First-principles data

Formula, Symmetry, Theory, Volume [A^3/atom]
rhombohedral Mg4BeS4Te, R3m, HSEsol, 22.5